r2SCAN+U run on CrLi4F6 [#65] finished: formation energy from the elements = -3.01 eV/atom
DFT (r2SCAN) run on ThAl2SrO6 [#155] finished: formation energy from the elements = -3.53 eV/atom
DFT (r2SCAN) run on hR3-calcium disilicide finished: formation energy from the elements = -0.43 eV/atom [measured: CaSi2 (C12, R-3m): formation enthalpy = -151 kJ/mol (298 K)]
r2SCAN+rVV10 run on Bi3O3(OH)S [C2/m] finished: formation energy from the elements = -1.16 eV/atom
r2SCAN+U run on CrRbF3 [#15] finished: formation energy from the elements = -2.88 eV/atom
DFT (r2SCAN) run on MgB2C2 [#62] finished: formation energy from the elements = -0.19 eV/atom
DFT (r2SCAN) run on Ga3KRb [#139] finished: formation energy from the elements = -0.21 eV/atom
DFT (PBE) run on Ti7N8 [#225] finished: formation energy from the elements = -1.59 eV/atom
DFT (PBE) run on alpha-Zn2BaP2 finished: formation energy from the elements = -0.72 eV/atom
DFT (PBEsol) run on RuCsAs [#129] finished: formation energy from the elements = -0.35 eV/atom
r2SCAN+rVV10 run on zinc selenite (ZnSeO3) [#148] finished: formation energy from the elements = -1.19 eV/atom [measured: ZnSeO3 (phase not stated): formation enthalpy = -155.9 kcal/mol (298 K)]
r2SCANh run on LiBO2 [Cmc21] finished: formation energy from the elements = -2.56 eV/atom [measured: LiBO2 (P21/c): formation enthalpy = -1032.2 kJ/mol (298.15 K)]
DFT (r2SCAN) run on rubidium calcium hydride (RbCaH3) [#221] finished: formation energy from the elements = -0.50 eV/atom
r2SCAN+rVV10 run on KLaSn2O6 [I-42m] finished: formation energy from the elements = -2.42 eV/atom
r2SCAN+rVV10 run on CsInTe2 [C2/c] finished: formation energy from the elements = -0.88 eV/atom
r2SCAN+rVV10 run on NaCl-type thallous bromide finished: formation energy from the elements = -0.92 eV/atom [measured: TlBr (Pm-3m): formation enthalpy = -41.4 kcal/mol (single crystal, 298 K)]